{"formula": "Li2FeBr4", "sg": "Cmmm", "case": "Cu replacing Fe, 1 in every 4 substituted", "xc": "DFT (PBEsol)", "calculated gap between filled and empty levels [eV]": 0.000}
{"formula": "MgSn7O8", "sg": "I4mm", "case": "Al replacing Sn (site 4 of 7), 1 in every 14 substituted", "xc": "HSE06+D3(BJ)", "calculated gap between filled and empty levels [eV]": 0.000}
{"formula": "Sn3Si5C2Ge6", "sg": "P1", "case": "neutral Si vacancy (site 1 of 5), 32-atom cell", "xc": "rev-vdW-DF2", "calculated gap between filled and empty levels [eV]": 0.000}
{"formula": "Sr4RuGaO8", "sg": "Cmmm", "xc": "HSE12s", "remark": "not the ground state", "calculated gap between filled and empty levels [eV]": 2.667, "largest spin moment on one atom [μB]": 1.891}